Simulation summary

- 3C-SiC (F-43m), Ga on C's site, charge +2, 3 unpaired electrons, no free-carrier scattering, 1e20 defects/cm³: r2SCAN + T-matrix and Boltzmann transport (remark: this method missed its lab check on dopants that give free carriers; the defect's scattering is probably a little low; leaves out scattering by the defect's spin or reorientation; may not be converged in the phonon mesh) phonon thermal conductivity at 200 K 289 W m-1 K-1, phonon thermal conductivity at 400 K 167 W m-1 K-1, phonon thermal conductivity at 600 K 121 W m-1 K-1